Calculated properties

When an In atom (bonded to 6 O at 2.06 to 2.46 Å) in amorphous In-Ga-Zn-O (In:Ga:Zn = 10:1:1) (melt-quench model no. 7, without defects) is calculated with HSE06 on r²SCAN geometries (remark: such values missed their lab check, which had only other elements; a learned potential made the glass), the ¹¹⁵In nuclear quadrupole coupling constant (C_Q) is -311 MHz. When an In atom (with a share of the trapped electrons; neighbours O at 2.13, 2.25, 2.26 and 2.40 Å; nearest metal In at 2.89 Å; 1.94 Å from the defect) at an O vacancy with one H 3.7 Å away (charge -1; as H on metal; the missing O was bonded to 3 In; the metals nearest to the vacant site are In at 1.9 Å, In at 2.0 Å, In at 2.4 Å, In at 2.7 Å and Zn at 4.0 Å) in amorphous InZnO_x (In/Zn = 5/1) is calculated with r2SCAN meta-GGA (remark: such values missed their lab check, which had only other elements; a learned potential made the glass; the structure isn't a minimum in HSE06; it may ionize in a larger cell; metals trap two of the electrons, and in HSE06 such forms are almost never as stable as charge +1), the ¹¹⁵In nuclear quadrupole coupling constant (C_Q) is -221 MHz and the EFG asymmetry parameter η is 0.81.